Relaxed structures from a DFT study of the recoil ejection of AlCl from the surface of initially bare Al(100), then modified (added Cl: 3.1 per nm²)

They can include metastable forms, forms that only their symmetry keeps from distorting, and reference structures, such as a clean host or a free molecule. Many lattices were held, and may come from another functional. Learned potentials proposed many of the starting structures, and made any amorphous part.

A slab (80 Al and 4 Cl atoms), relaxed in r2SCAN with the first 32 atoms held:
84
Lattice="11.281 0 0 0 11.281 0 0 0 26" pbc="T T F"
Al 1.41 1.41 2
Al 4.23 1.41 2
Al 7.051 1.41 2
Al 9.871 1.41 2
Al 1.41 4.23 2
Al 4.23 4.23 2
Al 7.051 4.23 2
Al 9.871 4.23 2
Al 1.41 7.051 2
Al 4.23 7.051 2
Al 7.051 7.051 2
Al 9.871 7.051 2
Al 1.41 9.871 2
Al 4.23 9.871 2
Al 7.051 9.871 2
Al 9.871 9.871 2
Al 0 0 3.994
Al 2.82 0 3.994
Al 5.641 0 3.994
Al 8.461 0 3.994
Al 0 2.82 3.994
Al 2.82 2.82 3.994
Al 5.641 2.82 3.994
Al 8.461 2.82 3.994
Al 0 5.641 3.994
Al 2.82 5.641 3.994
Al 5.641 5.641 3.994
Al 8.461 5.641 3.994
Al 0 8.461 3.994
Al 2.82 8.461 3.994
Al 5.641 8.461 3.994
Al 8.461 8.461 3.994
Al 1.424 4.209 6.047
Al 4.239 9.846 6.048
Al 1.393 1.404 6.068
Al 4.215 1.404 6.065
Al 7.061 1.409 6.08
Al 9.882 1.408 6.078
Al 4.249 4.241 6.084
Al 7.04 4.238 6.077
Al 9.862 4.228 6.065
Al 4.23 7.049 6.085
Al 1.402 7.065 6.078
Al 7.051 7.075 6.107
Al 9.88 7.051 6.072
Al 1.402 9.874 6.085
Al 7.049 9.874 6.102
Al 9.862 9.856 6.107
Al 5.59 0.035 8.086
Al 0.013 2.832 8.099
Al 2.809 2.818 8.145
Al 5.618 2.829 8.135
Al 8.478 2.811 8.079
Al 0.037 5.608 8.078
Al 2.809 5.637 8.087
Al 8.447 5.637 8.107
Al 0.017 8.493 8.149
Al 2.839 8.461 8.077
Al 2.807 11.274 8.09
Al 0.001 0.001 8.173
Al 5.65 5.674 8.18
Al 5.632 8.458 8.155
Al 8.456 8.455 8.193
Al 8.508 11.262 8.164
Al 9.947 6.928 9.985
Al 1.391 1.425 10.146
Al 7.115 1.372 10.109
Al 9.894 1.488 10.108
Al 7.111 4.223 10.064
Al 9.876 4.196 10.137
Al 1.457 7.037 10.1
Al 4.175 7.082 10.118
Al 6.96 9.92 10.057
Al 4.164 1.358 10.159
Al 1.383 4.243 10.187
Al 4.177 4.323 10.162
Al 4.173 9.841 10.166
Al 1.39 9.871 10.186
Al 5.651 2.837 11.787
Al 9.745 8.201 12.159
Cl 7.711 9.275 12.168
Cl 11.16 9.935 12.205
Cl 5.699 2.814 13.889
Cl 9.825 7.258 14.034
